Crystal & Symmetry & System & Method & Remark & Result \\
\hline
bulk iridium & Fm-3m & etch reaction Ir(s) + Hhfac(g) → Ir(hfac)(g) + 0.5 H2(g) & rev-vdW-DF2//r2SCAN+rVV10 & only r2SCAN+rVV10 has a lab check's verdict & overall reaction energy per atom removed 5.37 eV \\
HfCp(NMe2)3 adsorbed on bare bixbyite In2O3(111) & - & not dissociated, surface concentration 0.56E14 cm-2 & HSE06-D3//r2SCAN+rVV10 & not checked against measurements & adsorption energy (negative if bound) -2.75 eV \\
Zr$_2$NiP$_2$ & P6$_3$/mmc, hexagonal & r2SCAN-optimized geometry & r2SCAN + Boltzmann transport with a constant mean free path & not checked against measurements & transverse orbital magnetoresistance Δρ/ρ (averaged over three axes, with field times mean free path at 100 T nm) 2.9 %; transverse orbital magnetoresistance Δρ/ρ (averaged over three axes, with field times mean free path at 1000 T nm) 80 %; longitudinal orbital magnetoresistance Δρ/ρ (averaged over three axes, with field times mean free path at 100 T nm) 1.2 %; longitudinal orbital magnetoresistance Δρ/ρ (averaged over three axes, with field times mean free path at 1000 T nm) 14 % \\
an isolated pair of neutral N and Ti atoms & - & lowest electronic state found, relative to the separate atoms & scalar-relativistic CCSD(T) & not checked against measurements & interaction energy (0.8 Å apart) 62.38 eV; interaction energy (0.9 Å apart) 32.82 eV; interaction energy (1 Å apart) 16.43 eV; interaction energy (1.1 Å apart) 7.014 eV; interaction energy (1.2 Å apart) 1.416 eV; interaction energy (1.3 Å apart) -1.900 eV \\
(101) surface of α-cristobalite SiO$_2$ with a single-silanol density of 4.9 nm⁻² & - & Mo atom (in Cl2MoO; bonded to O and 2 Cl, and to 2 O of the surface) of the adsorbed product of the step O-MoOCl3* + H → O-MoOCl2* + HCl (earlier: MoOCl4 binds at O-H and loses Cl as HCl), at a coverage of 0.61/nm² & HSE06 ΔSCF on r2SCAN+rVV10 geometries & its lab check passed, but had no case like this; its calibration, in a metal, may not carry over; the product may have lower forms; about the mean of a spin-split line; functionals disagree widely; less sure for a transition metal in a compound & core-level Mo 3d5/2 binding energy (from the vacuum level of the adsorbate-free surface, calibrated to one measured line) 238.47 eV \\
biaxially strained Cl-covered Si(001)-(2×1), ε = −3.0% & - & reaction GeH4(g) + Cl* → H* + GeH3Cl(g) (exchange with a surface group; the two bonds swap partners) at a surface Si atom, surface cell area 2.22 nm² & r2SCAN+rVV10 & not checked against measurements & activation barrier (from the adsorbed state) 1.77 eV; transition-state energy (relative to the separated reactants) 1.63 eV; reverse barrier (from the adsorbed products) 1.16 eV \\
the gas-phase reaction SiMe2Cl2 → SiMe2Cl + Cl & - & - & a collision-limit estimate on ωB97M-V//PBE0-D3(BJ) & not checked against measurements & log10 of an upper bound on the high-pressure rate constant in s⁻¹ (200 °C) -36.5; log10 of an upper bound on the high-pressure rate constant in s⁻¹ (300 °C) -27.1; log10 of an upper bound on the high-pressure rate constant in s⁻¹ (400 °C) -20.5 \\
InGaZnO$_4$ (amorphous) & - & O atom (bonded to 1 In, 2 Ga and 1 Zn; 4.00 Å from the defect) at interstitial H (charge +1; as a hydroxyl; nearest metals Zn at 2.4 Å, Zn at 2.5 Å, Zn at 2.5 Å, In at 2.7 Å and Ga at 2.9 Å) & HSE06 on r2SCAN geometries & such values missed their lab check; a learned potential made the glass & quadrupole coupling C_Q of ¹⁷O 3.32 MHz \\
isolated Ga⁰–Au⁰ atom pair & - & energies in the center-of-mass system, collision at zero impact parameter, lowest state found & scalar-relativistic ωB97M-V & not checked against measurements & distance of closest approach (at 1 eV) 1.840 Å; distance of closest approach (at 3 eV) 1.760 Å; distance of closest approach (at 10 eV) 1.602 Å; distance of closest approach (at 30 eV) 1.400 Å; distance of closest approach (at 100 eV) 1.148 Å; distance of closest approach (at 300 eV) 0.908 Å \\
gaseous Ir(CO)⁺ & - & triplet, cation of: carbonyliridium & ωB97X-D3(BJ) & - & Hirshfeld charge on the Ir atom 0.76 e; Hirshfeld charge on the carbonyl ligand 0.24 e; Hirshfeld spin population on the Ir atom 1.96; Hirshfeld spin population on the carbonyl ligand 0.04 \\
W(110)/a-SiO$_2$/W(110) stack with 1.8 extra O atoms per nm² & - & Si atom (bonded to 4 O at 1.60 to 1.65 Å; 3.3 Å into the amorphous SiO2 from the electrode's outer plane) in a stack & PBEsol ΔSCF on r2SCAN geometries & atoms' shifts narrowly missed their lab check; one small model of the interface; the stack has a lower, rebuilt form; the shift's zero is unsure by a few tenths of an eV; the frozen core made Si's shifts 12% too large in test molecules & core-level Si 2p binding-energy shift (relative to the mean line 3 to 5.5 Å from the metal in the amorphous SiO2) -0.23 eV; initial-state part of the Si 2p shift (relative to the mean line 3 to 5.5 Å from the metal in the amorphous SiO2) -0.02 eV; final-state (screening) part of the Si 2p shift (relative to the mean line 3 to 5.5 Å from the metal in the amorphous SiO2) -0.21 eV \\
gas-phase electron-impact dissociative ionization e + AlCl₂(AsH₃) → AlCl₂⁺ + AsH₃ + 2e & - & - & r2SCAN-D4//ωB97X-D3(BJ) & not checked against measurements & thermochemical threshold energy at 0 K 8.40 eV \\
monoclinic P21/c phase of ZrO$_2$ with 3.12 cat.% Sn and an uncompensated O-vacancy site fraction of 3.12% & - & σ = 0, single SQS configuration, Zr$_{31}$SnO$_{62}$ & DFT-PBEsol & not checked against measurements & energy relative to the polar Pca21 phase -52.6 meV per formula unit \\
gaseous PdF3⁻ & - & singlet, anion of: palladium trifluoride & ωB97X-D3(BJ) & - & zero-point energy 0.132 eV \\
isolated Ti⁰–Sn⁰ atom pair & - & putative electronic ground state & scalar-relativistic r2SCAN & - & energy of the next electron configuration found above the lowest (1 Å apart) 0.01 eV; energy of the next electron configuration found above the lowest (1.1 Å apart) 0.31 eV; energy of the next electron configuration found above the lowest (1.2 Å apart) 0.55 eV; energy of the next electron configuration found above the lowest (1.3 Å apart) 0.33 eV; energy of the next electron configuration found above the lowest (1.6 Å apart) 0.37 eV; energy of the next electron configuration found above the lowest (1.8 Å apart) 0.16 eV \\
bare Ru(0001) versus methylated amorphous SiO2 (a model of SiOCH), with 2.8 Si-CH3 and 1.4 OH per nm² & - & initial uptake of (ethylcyclopentadienyl)(pyrrolyl)ruthenium after the inhibitor (dimethylamino)trimethylsilane (100 Pa; a full layer wherever it stays), precursor at 10 Pa & transition-state theory on optB88-vdW//r2SCAN+rVV10 (no better than guessing on published processes) & r2SCAN+rVV10 missed its lab check on sticking probabilities; first steps on ideal surfaces, not a film's selectivity; one patch of a glass that a learned potential made; the limits are for a further step that takes 1 s or no time; the slab may have a lower form; this approach missed its lab check on selectivity; uptake on Ru(0001) is rough; uptake on SiOCH is rough & lower limit of log10 of the uptake rate on Ru(0001) over that on SiOCH (150 °C) 11.7; lower limit of log10 of the uptake rate on Ru(0001) over that on SiOCH (250 °C) 8.4; lower limit of log10 of the uptake rate on Ru(0001) over that on SiOCH (350 °C) 6.2; upper limit of log10 of the uptake rate on Ru(0001) over that on SiOCH (150 °C) 13.1; upper limit of log10 of the uptake rate on Ru(0001) over that on SiOCH (250 °C) 9.6; upper limit of log10 of the uptake rate on Ru(0001) over that on SiOCH (350 °C) 7.3 \\
cobalt & P6$_3$/mmc, hexagonal & cleavage along a (0001) plane doped with Te at Co sites, tellurium sheet concentration 4.78/nm², equivalent to 1 in every 4 primitive planar cells, neutral supercell, split at an interlayer distance of 1.98 Å & DFT-PBEsol & this method missed its lab check & change in the relaxed work of separation per Te atom (its segregation energy from the crystal to the new surface, negative if it embrittles) -2.59 eV; relative change in the relaxed work of separation (from the pure crystal's) -39.2 % \\
Pca2₁ Hf$_{0.5}$Zr$_{0.5}$O$_2$ with 12.5% Sn on the cation sites & - & at zero stress, one Hf$_{14}$Zr$_{14}$Sn$_4$O$_{64}$ SQS realization, spatially uniform switching, roles of polar and spacer layers exchanged & DFT-r2SCAN & the same calculation in r2SCAN+rVV10 missed its lab check; real films switch at far lower fields & intrinsic coercive field from the path's steepest slope (forward) 10.9 MV/cm; intrinsic coercive field from the path's steepest slope (backward) 12.1 MV/cm \\
gaseous ZnEt2(AsH3) & - & name: (arsine)diethylzinc & r2SCAN-D4//ωB97X-D3(BJ) & not checked against measurements; the ion is at best metastable & adiabatic electron affinity -0.02 eV; anion vertical detachment energy 1.19 eV \\
amorphous Al2O3 with 7.2 OH per nm² & - & reaction MoCl5 → MoCl4* + Cl* at a full inhibitor layer of HCOOH (bound by HCOOH + OH* → CHO2* + H2O; 4.5 per nm²), less one molecule per cell,, 1.11 nm² cell, gas at 10 Pa & transition-state theory on r2SCAN+rVV10 & not checked against measurements; from a constrained structure, not a true saddle; one patch of a glass that a learned potential made; the slab has a lower form; with estimated vibrations & log10 of the prefactor of the reaction from the adsorbed state in s⁻¹ (400 °C) 11.3; log10 of the rate constant of the reaction from the adsorbed state in s⁻¹ (400 °C) -4.0 \\
a-In-Zn-O (cation ratio In:Zn = 2:1) & - & In atom (bonded to 5 O; 2.97 Å from the defect) at interstitial H (charge -1; as H on metal; nearest metals In at 1.9 Å, In at 1.9 Å, In at 3.0 Å, In at 3.1 Å and In at 3.4 Å) & HSE06 on r2SCAN geometries & such values missed their lab check, which had only other elements; a learned potential made the glass; the structure isn't a minimum in HSE06; usually not the lowest form at this charge; the sign means little, as η is near 1 & quadrupole coupling C_Q of ¹¹⁵In -153 MHz \\
gas-phase reaction Hf(NEt2)4 + H2O → Hf(NEt2)3(OH) + HNEt2 & - & - & transition-state theory on ωB97M-V//PBE0-D3(BJ) & not checked against measurements; the reactants first form a complex; the barrier from the reactants' complex may be much higher & log10 of the rate per molecule in s⁻¹ under 100 Pa of the co-reactant (200 °C) 4.2; log10 of the rate per molecule in s⁻¹ under 100 Pa of the co-reactant (300 °C) 3.8; log10 of the rate per molecule in s⁻¹ under 100 Pa of the co-reactant (400 °C) 3.5 \\
wurtzite GaN with La on 33.3% of the cation sites & - & (0001) film at -3% biaxial strain, one quasi-random Ga32La16N48 cell & DFT-PBEsol & not checked against measurements & static permittivity perpendicular to c (at fixed strain) 18.00; static permittivity along c (at fixed strain) 20.36 \\
amorphous In-Ga-Zn oxide (In:Ga:Zn = 5:1:6) & - & Ga atom (bonded to 4 O; 3.36 Å from the defect) at interstitial H (charge +1; as a hydroxyl; nearest metals Zn at 2.6 Å, Ga at 2.7 Å, Zn at 2.8 Å, Zn at 2.8 Å and In at 2.9 Å) & DFT-r2SCAN & not checked against measurements; a learned potential made the glass; without the cell's charged background, about 0.2 eV higher per unit of positive charge; with the core hole its sign may differ & initial-state Ga 1s binding-energy shift (relative to its element's mean in the defect-free film) 0.27 eV; initial-state Ga 1s binding-energy shift (relative to the same atom without the defect) 0.27 eV \\